First-principles data

| compound | symmetry | theory | remark | E_mix (ref. Pb2CdSe2Te and Pb2CdS2Te, both P3m1) [meV/atom] |
|---|---|---|---|---|
| Pb2CdSeSTe | Cm | HSE06 hybrid DFT | doubtful: it includes the strain energy of another functional's geometry | 3.596 |